Simulation summary

CuAu-ordered GaAlAs2 (P-4m2), interstitial Si, an ordered alloy by HSE06 hybrid DFT => d_min(Si–Ga), q = -2 2.28 Å